Formula & Case & Theory & Remark & Initial-state contribution to the Ga 1s binding energy shift from the average over Ga atoms in the defect-free film [eV] & Initial-state contribution to the Ga 1s binding energy shift, referenced to the same atom with no defect present [eV] \\
\hline
amorphous InGaZnO4 (cooled at 270 K/ps) & Ga atom (bonded to 4 O; 3.81 Å from the defect) at interstitial H (charge -1; as a hydroxyl; nearest metals Ga at 2.5 Å, Zn at 2.6 Å, Zn at 2.7 Å, In at 2.7 Å and Zn at 2.8 Å) & r²SCAN & not checked against measurements; a learned potential made the glass; it may ionize in a larger cell; metals trap two of the electrons, and in HSE06 such forms are almost never as stable as charge +1; includes a lasting rearrangement of the glass; without the cell's charged background, about 0.2 eV higher per unit of positive charge; with the core hole its sign may differ & 0.02 & -0.31 \\
amorphous Ga2O3 & Ga atom (bonded to 4 O; 3.34 Å from the defect) at interstitial H (charge -1; as H on metal; nearest metals Ga at 1.5 Å, Ga at 2.9 Å, Ga at 2.9 Å, Ga at 3.0 Å and Ga at 3.3 Å) & r²SCAN & not checked against measurements; a learned potential made the glass; usually not the lowest form at this charge; without the cell's charged background, about 0.2 eV higher per unit of positive charge; with the core hole its sign may differ & -0.12 & -0.02 \\
amorphous phase of In-Ga-Zn-O with 4:1:1 cation stoichiometry & Ga atom (bonded to 4 O; to 5 O without the defect; 2.37 Å from the defect) at an O vacancy holding two H (charge +2; as one H on metal and a hydroxyl; the missing O was bonded to 2 In, 1 Ga and 1 Zn; nearest metals In at 1.6 Å, Ga at 2.4 Å, In at 2.5 Å, Zn at 2.8 Å and In at 3.7 Å) & r²SCAN & not checked against measurements; a learned potential made the glass; without the cell's charged background, about 0.2 eV higher per unit of positive charge; with the core hole its sign may differ & 0.01 & 0.13 \\
amorphous In-Ga oxide (In:Ga = 1:2) & Ga atom (with a share of the trapped electrons; neighbours O at 1.87, 1.89 and 1.93 Å; nearest metal In at 2.69 Å; 4.56 Å from the defect) at interstitial H (charge -1; as a hydroxyl; nearest metals Ga at 2.5 Å, In at 2.6 Å, Ga at 2.6 Å, In at 2.8 Å and Ga at 2.9 Å) & r²SCAN & not checked against measurements; a learned potential made the glass; metals trap two of the electrons, and in HSE06 such forms are almost never as stable as charge +1; includes a lasting rearrangement of the glass; without the cell's charged background, about 0.2 eV higher per unit of positive charge; with the core hole its sign may differ & 0.22 & 0.38 \\
amorphous phase of In-Ga-Zn-O with 3:1:2 cation stoichiometry & Ga atom (neighbours O at 1.85, 1.91, 1.96, 1.98 and 2.00 Å; nearest metal Zn at 2.95 Å; 2.64 Å from the defect) at interstitial H (charge +1; as a hydroxyl; nearest metals Zn at 2.4 Å, In at 2.5 Å, Ga at 2.6 Å, Ga at 2.9 Å and In at 2.9 Å) & r²SCAN & not checked against measurements; a learned potential made the glass; includes a lasting rearrangement of the glass; without the cell's charged background, about 0.2 eV higher per unit of positive charge; with the core hole its sign may differ & -0.48 & -0.45 \\
amorphous Ga-Zn oxide (Ga:Zn = 5:1) & Ga atom (bonded to 4 O; 3.25 Å from the defect) at an O vacancy (charge +2; the missing O was bonded to 3 Ga and 1 Zn; nearest metals Ga at 2.1 Å, Ga at 2.3 Å, Ga at 2.8 Å, Zn at 2.9 Å and Ga at 3.1 Å) & r²SCAN & not checked against measurements; a learned potential made the glass; includes a lasting rearrangement of the glass; without the cell's charged background, about 0.2 eV higher per unit of positive charge; with the core hole its sign may differ & 0.27 & 0.56 \\
amorphous phase of In-Ga-Zn-O with 2:1:1 cation stoichiometry & Ga atom (bonded to 4 O; 3.86 Å from the defect) at an O vacancy holding one H (charge -1; as H on metal; the missing O was bonded to 2 In and 1 Ga; nearest metals In at 1.9 Å, Ga at 2.1 Å, In at 2.3 Å, Zn at 2.7 Å and Zn at 3.2 Å) & r²SCAN & not checked against measurements; a learned potential made the glass; it may ionize in a larger cell; metals trap two of the electrons, and in HSE06 such forms are almost never as stable as charge +1; without the cell's charged background, about 0.2 eV higher per unit of positive charge; with the core hole its sign may differ & 0.12 & -0.11 \\
amorphous phase of In-Ga-Zn-O with 1:3:2 cation stoichiometry & Ga atom (bonded to 3 O and 1 H; to 4 O without the defect; 1.71 Å from the defect) at an O vacancy holding one H (charge +1; as H on metal; the missing O was bonded to 3 Ga; nearest metals Ga at 1.7 Å, Ga at 1.9 Å, Ga at 2.0 Å, Zn at 3.5 Å and Zn at 3.5 Å) & r²SCAN & not checked against measurements; a learned potential made the glass; without the cell's charged background, about 0.2 eV higher per unit of positive charge; with the core hole its sign may differ & 0.98 & 0.89 \\
amorphous phase of In-Ga-Zn-O with 4:2:3 cation stoichiometry & Ga atom (bonded to 5 O; 2.90 Å from the defect) at interstitial H (charge +1; as a hydroxyl; nearest metals Zn at 2.3 Å, Zn at 2.4 Å, In at 2.7 Å, In at 2.8 Å and Ga at 2.9 Å) & r²SCAN & not checked against measurements; a learned potential made the glass; the structure isn't a minimum in HSE06; includes a lasting rearrangement of the glass; without the cell's charged background, about 0.2 eV higher per unit of positive charge; with the core hole its sign may differ & 0.44 & 0.17 \\
amorphous indium-gallium oxide (1:1 In:Ga) & Ga atom (bonded to 5 O; 3.42 Å from the defect) at an O vacancy (charge +2; the missing O was bonded to 2 In and 1 Ga; nearest metals In at 2.2 Å, In at 2.4 Å, Ga at 2.8 Å, Ga at 3.1 Å and Ga at 3.4 Å) & r²SCAN & not checked against measurements; a learned potential made the glass; includes a lasting rearrangement of the glass; without the cell's charged background, about 0.2 eV higher per unit of positive charge; with the core hole its sign may differ & 0.25 & -0.20 \\